DD-RSH-CAM predicts that a vacant S site in Tb$_3$CuSnS$_7$ (space group No. 173) (Wyck. 6c, x/a = 0.08, y/b = 0.56, z/c = 0.26) (remark: further charges may be stable; 4f levels left out) has a (0/2+) charge transition level above the VBM of 1.17 eV and a (0/2+) charge transition level below the CBM of 1.79 eV.
HSE06 gives H in an interstitial position in Sb$_2$(SO$_4$)$_3$ (space group No. 14) (remark: further charges may be stable) a (1−/1+) charge transition level above the VBM of 3.57 eV and a (1−/1+) charge transition level below the CBM of 2.01 eV.
HSE06 predicts that a vacant N site in SrTiN$_2$ (space group No. 129) (2a site at (0.75, 0.25, 0)) has a (2+/3+) charge transition level above the VBM of 0.57 eV, a (2+/3+) charge transition level below the CBM of 1.39 eV, a (1+/2+) charge transition level above the VBM of 1.00 eV, a (1+/2+) charge transition level below the CBM of 0.96 eV, a (0/1+) charge transition level above the VBM of 1.96 eV and a (0/1+) charge transition level below the CBM of 0.00 eV.
DD-RSH-CAM gives an Al-for-Zn substitution in Zn$_3$BeSe$_4$ (space group No. 121) (Wyck. 4d, x/a = 0, y/b = 0.5, z/c = 0.25) (remark: further charges may be stable) a (1−/1+) charge transition level above the VBM of 3.49 eV and a (1−/1+) charge transition level below the CBM of 0.10 eV.
HSE06 gives F on O's site in SrO2 (space group C2/c) a (0/1+) charge transition level above the VBM of 1.34 eV, a (0/1+) charge transition level below the CBM of 3.84 eV, a (1−/0) charge transition level above the VBM of 1.72 eV and a (1−/0) charge transition level below the CBM of 3.45 eV.
r2SCAN with HSE06 band edges predicts that Ar in an interstitial position in baddeleyite-type HfO$_2$ has a (0/2+) charge transition level above the VBM of 1.49 eV, a (0/2+) charge transition level below the CBM of 4.20 eV, a (1−/0) charge transition level above the VBM of 5.28 eV and a (1−/0) charge transition level below the CBM of 0.41 eV.
r2SCAN+rVV10 with HSE06 band edges gives a Mn-for-W substitution in W$_2$MoSe$_2$S$_4$ (space group No. 187) a (0/1+) charge transition level above the VBM of 0.11 eV, a (0/1+) charge transition level below the CBM of 1.36 eV, a (1−/0) charge transition level above the VBM of 0.92 eV and a (1−/0) charge transition level below the CBM of 0.55 eV.
r2SCAN+rVV10 with HSE06 band edges gives interstitial H in Cu2MgSnTe4 (space group I-42m) a (1−/1+) charge transition level above the VBM of 0.56 eV and a (1−/1+) charge transition level below the CBM of 0.37 eV.